DFT results

Ta3GeSi5 (C2) / WC (remark: doubtful: it includes the strain energy of another functional's geometry) / formation energy -0.5 eV/atom
Cs2SiF6 (Fm-3m), (110) surface, 12.5 Å film / DFT (LDA) (remark: doubtful: it includes the strain energy of another functional's geometry) / surface energy 0.2 J/m2
(010) CSi surface (Cm, No. 8), 5.6 Å film / DFT-PBE / surface energy 1.4 J/m2 [observed: CSi (phase not stated): mean surface energy = 2.8 J/m² (ceramic)]
Ge2HfS2Zr (P4mm, No. 99) / TPSS (remark: doubtful) / density of states within about 0.4 eV of the Fermi level 0.196 states/eV per atom
HfCl4 (P2/c) / r2SCAN+D3(BJ) (remark: doubtful) / hole mass (harmonic mean over directions) 1.719 m_e
(100) CoNiSi4 surface (Pmmn, No. 59), 5.7 Å film / DFT (LDA) / work function 5.1 eV
Bi8Se3Te3 (C2/m, No. 12) / DFT-PBEsol / calculated band gap 0.0 eV
InGa2As3 (Imm2), (010) surface, 6.2 Å film / SCAN / calculated smallest direct gap 1.128 eV
B1 AsSc / DFT-PBEsol / lattice constant a 5.411 Å [observed: a = 5.487 Å (NaCl type)]
HgZn3Se2Te2 (Pmm2) / DFT-PBEsol / lattice constant a 4.211 Å / lattice constant b 4.231 Å / lattice constant c 11.97 Å
Pd4Pt2Si3 (Amm2, No. 38), Au substituting for Pd (AuPd) (site 1 of 3), 1 in 16 / DFT-PBEsol / lattice constant a 3.556 Å / lattice constant b 11.17 Å / lattice constant c 6.428 Å / mean distance from the doped site to its 4 nearest neighbours 2.507 Å / change in volume per atom 0.654 %
Si5CGe4 (Cm), neutral C-on-Si antisite (next to 2 C), 30-atom cell / DFT-PBEsol / largest shift of a host atom 0.584 Å
Hf3S5Se (P3m1), Bi substituting for S (site 4 of 5), 20% Bi / PBE+D3(BJ) / calculated gap between filled and empty levels 0.000 eV
NbO5Ta (Cm, No. 8) / PET-OMat-S (machine-learned potential) / volume 14 Å³/atom
Be4Se3S (P-43m), neutral Be vacancy, 64-atom cell / mBJ / net spin moment of the cell 2 μB / largest spin moment on one atom 0.360 μB
CsGaS2-mC16 / PBE+D3 / calculated band gap 3.1 eV